DFT results

[r²SCAN] zeta-V4C3: volume per atom = 9.7 Å3/atom
[MACE-MPA-0 (machine-learned potential)] SbAlBP3 [Imm2] (remark: doubtful: it relaxed to a cell whose proportions differ from the given one's by over 8%): lowest ω_opt(Γ) (< 0 if imaginary) = 54.64 cm⁻¹
[optB88-vdW] Ti5Mo3C2N2 [C2, monoclinic] (remark: doubtful: it includes the strain energy of another functional's geometry): E_form = -0.90 eV/atom
[rev-vdW-DF2] Ca2Ir3As4 [P4mm, tetragonal], +0.75% axial strain in the [001] direction (remark: doubtful): DOS near E_F (about ±0.2 eV) = 0.405 states/eV per atom